First-principles data

Q: What does rev-vdW-DF2 give for AlH(CH3) adsorbed on Al/Sc-terminated Al3Sc(111) precovered with 3.0 (Cp) per nm² (2.03 nm² cell) (remark: the surface itself rearranges; may include a further rebuilding of the surface)?
A: The minimum adsorbate–surface Al–Sc distance is 2.70 angstrom, the shortest Al(adsorbate)–Al(surface) bond length is 2.71 angstrom, the minimum adsorbate–surface H–Sc distance is 2.00 angstrom, the Al–C bond distance in the adsorbate is 1.97 angstrom, the C–H bond distance in the adsorbate is 1.10 angstrom and the Al–H bond distance in the adsorbate is 1.69 angstrom.